Task: estimate the GFN1-xTB (tight binding) result for a sheet of WMoS4 (-1.5% uniaxial strain along a shortest lattice vector).
Answer: mean electron effective mass 0.51 electron masses

Q: What does BLYP give for In3B5N8 (C2, No. 5)?
A: The mean electron effective mass is 0.41 electron masses.

Task: estimate the WC result for GaB2AsSb2 (Imm2, No. 44).
Answer: mean electron effective mass 0.30 electron masses

Task: estimate the DFT (LDA) result for Cu2PbO2 (C2/c, No. 15) (-2.25% biaxial strain in the (010) plane, other dimensions held) (remark: doubtful: the gap is so narrow that the bands may be inverted).
Answer: mean electron effective mass 0.36 electron masses